DFT results

We ran PBEsol on Co2NbB2 (Cmc21) and found that its V/N is 9.5 A^3/atom.
We ran r²SCAN on an AlCuNi2(100) slab (I4/mmm) (t_film = 3.7 Å) and found that its electronic density of states near the Fermi level (within about 0.2 eV) is 0.591 states/eV per atom.
When the (010) surface of Au2Al (Cmc21) (8.8 Å film) is calculated with AM05 (remark: doubtful: it includes the strain energy of another functional's geometry), the specific surface energy is 1.44 J m⁻².
We ran HSE06 on a (001) film of Cu8AgPt3 (thickness ≈ 13 Å, indexed as {111} in the underlying cubic cell) and found that its calculated band gap E_g is 0.00 eV.